Computed values

- monoclinic Al$_4$NaO$_{27}$Re$_4$W$_3$ (Pc, no. 7): DFT-r2SCAN R(633 nm) 22 %, polarised reflectance contrast ΔR at 633 nm 23 points, imaginary part of the interband dielectric function averaged over 800–2500 nm 9.5, volume-normalized absorption cross-section of a small spherical particle in water, averaged over λ = 400–700 nm 3.7 μm² per μm³